CdMg2IO6 (space group #146) was studied in DFT-r2SCAN, where its formation energy equals -1.55 eV/atom.
Within DFT-r2SCAN, Ga9Rh2Sr (space group #191) is found to have a formation energy of -0.46 eV/atom.